First-principles data

According to one-shot HSE06 on r2SCAN+rVV10 orbitals and geometries, a free-standing (010) film of 6 cation layers cut from polar orthorhombic (Pmn21) HfO2 (indexed on a 3.4 × 5.1 × 3.8 Å cell, with 2 H2O taken up on each face per 26 Å² cell) (remark: the same calculation in r2SCAN+rVV10 missed its lab check) has an E_surf (mean of both faces, relative to the crystal and free H2O at 0 K) of 0.14 J/m² and a binding energy per adsorbed H2O relative to the pristine film (negative for favorable binding) of -0.589 eV.
At the one-shot HSE06 on r2SCAN+rVV10 orbitals and geometries level, a free-standing (111) slab of nonpolar orthorhombic (Pbcn) Hf0.5Zr0.5O2 with 5 cation layers (Miller indices referred to a 4.9 × 5.7 × 5.2 Å cell, alternating Hf and Zr planes, 2 O replaced by NH per 48 Å² cell on each surface) (remark: not checked against measurements; it may have no barrier to the lower form; only metastable) shows an E_surf (mean of both faces, relative to the crystal and free NH3 and H2O at 0 K) of 2.07 J/m² and an E_form referenced to monoclinic P21/c bulk and free molecular NH3 and H2O at 0 K of 706.4 meV per cation.